DFT results

optB86b-vdW predicts that Ba₂Pt₃AuGa₄ (P4̄m2) has a near-Fermi-level density of states (DOS, window half-width ≈ 0.4 eV) of 0.550 states/eV per atom.
PBEsol predicts that a neutral Ga vacancy in Rh2AgGa2 (P4/mbm) (30-atom cell) has a near-Fermi-level density of states (DOS, window half-width ≈ 0.4 eV) of 0.448 states/eV per atom.
HSE06 predicts that Pd₃Au₄AgSn₈ (P3̄m1) has a near-Fermi-level density of states (DOS, window half-width ≈ 0.4 eV) of 0.294 states/eV per atom.
r2SCAN gives Y₂SiS (I4₁/amd) a near-Fermi-level density of states (DOS, window half-width ≈ 0.4 eV) of 0.215 states/eV per atom, a VRH shear modulus G of 54.55 GPa, a polycrystalline Young's modulus (Hill) of 132.9 GPa, a C11 of 190.5 GPa, a C12 of 25.52 GPa and a C13 of 23.83 GPa.